DFT results

TMS-functionalized α-cristobalite SiO2(101) with 2.4 O-TMS and 2.4 OH per nm², F atom (bonded to Si of the surface) of reacted XeF2 (split into Xe (with no bond to the surface), F (on Si) and CH3F (with CH3 from the slab, with no bond to the surface)), adsorption density 0.61 nm⁻² by PBEsol ΔSCF on r²SCAN+rVV10 geometries (remark: its lab check passed, but had no case like this; one of several forms of this termination; other products may be lower) -> core-level F 1s binding energy (from the vacuum level of the adsorbate-free surface, calibrated to one measured line) 691.16 eV
gaseous CH3NHCH2CH2N(CH3)CH3 by PBE0-D3(BJ) -> dipole moment 0.42 D, HOMO energy -6.19 eV, theoretical HOMO-LUMO gap 6.02 eV, zero-point energy 511.8 kJ/mol, standard entropy at 298 K 390 J/(mol K)
single gas-phase pair of neutral V and Tl atoms, most stable electronic state found, E = 0 for the dissociated atoms by scalar-relativistic ωB97M-V (remark: not checked against measurements) -> interaction energy (0.3 Å apart) 10356.8 eV, interaction energy (0.35 Å apart) 6913.6 eV, interaction energy (0.4 Å apart) 4723.7 eV, interaction energy (0.45 Å apart) 3333.4 eV, interaction energy (0.5 Å apart) 2423.0 eV, interaction energy (0.6 Å apart) 1343.1 eV
bare TiN(100), reaction Ru(EtCp)(dmpd) → C14H19Ru* + H* (by C-H scission, with the H going to the surface's N; Ru(EtCp)(dmpd) = (2,4-dimethylpentadienyl)(ethylcyclopentadienyl)ruthenium), 1.16 nm² cell by optB88-vdW//r²SCAN+rVV10 (remark: not checked against measurements) -> reaction energy (from the separated reactants to the adsorbed products) -0.34 eV
bare RuAl(110), C atom (in C4H4S; bonded to H and 2 C, and to Ru of the surface) of reacted thiophene (rearranged), coverage 1.00 per nm² by PBEsol ΔSCF on r²SCAN+rVV10 geometries (remark: not checked against measurements; other products may be lower) -> core-level C 1s binding-energy shift (relative to C bonded to H and 2 C in gaseous thiophene, after adding the adsorbate-free surface's work function) -1.25 eV
amorphous InGaZnO4, O atom (bonded to 2 In and 1 Ga at 1.89 to 2.10 Å), non-defective cell, melt-quench realization 3 by r²SCAN with semicore states (remark: such values missed their lab check; a learned potential made the glass) -> quadrupole coupling C_Q of ¹⁷O 5.74 MHz
cleavage of the Ge–Ge bond in Ge(GeH3)(OH)2-GeH3 (Ge cluster model) by HCl in aqueous solution, direct reaction with 1 M pre-associated etchant without forming an adduct, 3 extra explicit solvent waters by PBE0-D3(BJ)/SMD//B3LYP-D4 (remark: this method missed its lab check) -> Gibbs energy of the reactant complex relative to the separated reactants (25 °C) 1.6 kJ/mol, Gibbs energy of the first transition state relative to the separated reactants (Ge-Cl forms and Ge-Ge breaks, 25 °C) 122.7 kJ/mol, Gibbs energy of the intermediate relative to the separated reactants (with the bond broken and a new group on the center, 25 °C) 116.5 kJ/mol, Gibbs energy of the product complex relative to the separated reactants (25 °C) -0.7 kJ/mol
bare β-Si3N4(0001), C atom (bonded to 3 H and Al, and to Si of the surface) of intact adsorbed AlMe2Cl, coverage 0.67 per nm² by PBEsol ΔSCF on r²SCAN+rVV10 geometries (remark: not checked against measurements; the surface is metastable, as it has a lower form; at best metastable, as a reacted form is lower) -> core-level C 1s binding-energy shift (relative to C bonded to 3 H and Al in gaseous AlMe2Cl) 1.16 eV